Computed values

According to r2SCAN, orthorhombic La-In-Ga compound La5In2Ga (No. 55) has a resistivity × MFP, worst axis of 61.5 ×10⁻¹⁶ Ω m².

At the r²SCAN+U level, triclinic CuFe2H2As2O10 (No. 2) shows a hole effective mass mh* at 11° from [010] of 4.8 m_0 and a hole mass mh at 9 degrees from [10−1] of 12 m_0.

According to r2SCAN, tetragonal Cd3SiO5 (No. 129) has a V/N of 12.9 Å^3/atom.

At the r2SCAN level, SrYPd2In4 (Amm2) shows an average atomic basin volume of strontium from Bader analysis of 18.7 Å^3, an average atomic basin volume of yttrium from Bader analysis of 17.9 Å^3, an average atomic basin volume of palladium from Bader analysis of 24.1 Å^3 and an average atomic basin volume of indium from Bader analysis of 25.2 Å^3.

At the r2SCAN level, orthorhombic strontium europium niobium oxide SrEuNb4O12 (No. 38) shows a Nb–O nearest-neighbor distance of 1.89 Å, a Eu–O nearest-neighbor distance of 2.47 Å and a Sr–O nearest-neighbor distance of 2.54 Å.

According to r2SCAN, delta-TiH2 (Fm-3m) has a μ_Ti of 0.14 Bohr magnetons.

As measured, ZrI2 (P21/m) has a band gap of 0.1 eV (α (β-MoTe2 type), approximate, electrical). At the HSE06 level, alpha-ZrI2 shows a calculated direct gap Eg^dir of 0.74 eV, a calculated fundamental gap including spin–orbit effects of 0.65 eV and a calculated smallest direct gap including spin–orbit coupling (SOC) of 0.74 eV.

At the r2SCAN level, triclinic Y6CrSi2S14 (No. 1) shows an average electron effective mass of 3.50 m_0.

At the r2SCAN level, orthorhombic scandium ruthenium silicide Sc3Ru2Si3 (No. 63) shows a spectral position of the reflectivity minimum of 580 nm and a reflectance at the dip of 43 %.

At the r2SCAN level, orthorhombic Ag-Au compound AgAu (No. 59) shows a real permittivity ε′ at 633 nm of -15 and an imaginary part of the dielectric constant at a wavelength of 633 nm of 3.9.

According to r²SCAN+U, tetragonal calcium lanthanum iron oxide CaLaFeO4 (No. 107) has a highest spin moment in any atom-centred sphere of 3.84 Bohr magnetons.

At the r2SCAN level, orthorhombic calcium gold indium nitride Ca4AuInN2 (No. 38) shows a resistivity × MFP, worst axis of 424 ×10⁻¹⁶ Ω m².

According to r2SCAN, PdPt3Si4 (Pm) (remark: metallic, and in good metals electrons carry most of the heat) has a ratio of bulk to shear moduli (K/G) of 2.41, a speed of longitudinal sound waves of 5.02 km s⁻¹, a S-wave velocity VS of 2.59 km s⁻¹, a Debye velocity of 2.90 km s⁻¹, a Debye temperature TD of 351 K and a lower limit of lattice thermal conductivity of 0.93 W m⁻¹ K⁻¹.

According to r2SCAN, orthorhombic La-Sc-Mg compound La2ScMg (No. 44) has a V/N of 30.8 Å^3/atom.

At the r²SCAN+rVV10 level, orthorhombic scandium telluride Sc3Te4 (No. 65) shows an absorptive part of the interband relative permittivity at 0.5 eV of 0.75, an absorptive part of the interband relative permittivity at 0.75 eV of 0.56, an absorptive part of the interband relative permittivity at 1 eV of 1.5, an absorptive part of the interband relative permittivity at 1.25 eV of 2.3, an absorptive part of the interband relative permittivity at 1.5 eV of 3.9 and an absorptive part of the interband relative permittivity at 2 eV of 7.6.

At the r²SCAN+U level, monoclinic Rb3Pu(PO4)2 (No. 12) shows an average atomic basin volume of rubidium from Bader analysis of 25.3 Å^3, an average atomic basin volume of plutonium from Bader analysis of 18.9 Å^3, an average atomic basin volume of phosphorus from Bader analysis of 2.8 Å^3 and an average atomic basin volume of oxygen from Bader analysis of 17.0 Å^3.